{"formula": "Sr₃SeO₆", "sg": "P2₁/c", "case": "n-type carriers", "xc": "r2SCAN + spin-orbit coupling", "maximum PF/τ at 300 K [×10¹⁰ W/(m K² s)]": 12, "maximum PF/τ at 600 K [×10¹⁰ W/(m K² s)]": 33, "maximum PF/τ at 900 K [×10¹⁰ W/(m K² s)]": 49}